Q: What does DFT-HSE06 give for a silicon vacancy near the interface between SiO<sub>2</sub> and Si<sub>0.75</sub>Ge<sub>0.25</sub>(001) strained to the Si lattice (2.2 Å deep in Si<sub>0.75</sub>Ge<sub>0.25</sub> from interface 1, site coordinated by 1 Ge and 3 Si) (remark: one site in one model; the carrier is trapped on other atoms nearby; its rebonding leaves an atom further out short of a bond; this method missed its lab check)?
A: The isotropic Si-29 hyperfine coupling of the atom with the most spin (charge state -1) is -424.4 MHz.